## TaRhCu4 (F-43m)
GGA-PBEsol results
formation energy from the elements: -0.14 eV per atom

## intermetallic AuNi₂Sn (P4/mmm, #123)
PET-OMat-S (machine-learned potential) results
volume per atom: 14.8 Å³/atom